At the r2SCAN+rVV10 level, RuSe2 (C2/m) shows a reflectance (450 nm) of 47 %, a reflectance (550 nm) of 47 %, a reflectance (633 nm) of 45 % and a reflectance (650 nm) of 44 %.
At the r2SCAN+U level, 4H-BaCrO$_{3}$ shows a reflectance (450 nm) of 15 %, a reflectance (550 nm) of 12 %, a reflectance (633 nm) of 13 % and a reflectance (650 nm) of 12 %.
At the r2SCAN meta-GGA level, Ba$_{4}$Zn$_{3}$In (I4/mmm, no. 139) shows a reflectance (450 nm) of 66 %, a reflectance (550 nm) of 61 %, a reflectance (633 nm) of 60 % and a reflectance (650 nm) of 59 %.
According to r2SCAN meta-GGA, CaAuGa$_{3}$ (I4mm, no. 107) has a reflectance (450 nm) of 55 %, a reflectance (550 nm) of 62 %, a reflectance (633 nm) of 61 % and a reflectance (650 nm) of 59 %.